compound, space group, system, method, isomer shift of ¹¹⁹Sn [mm/s]
ErAgSn, P63mc, element: Sn, "r2SCAN+rVV10, calibrated", 1.66